Calculated properties

According to hybrid DFT (HSE06), a (100) film of BaCdBiF (about 9 Å thick (on the ordered crystal's own axes)) has a calculated direct band gap of 0.976 eV. According to DFT (PBEsol), the (010) facet of orthorhombic YbBr2 in Pnnm (13.5 Å film) has a surface energy σ of 0.3 J/m2.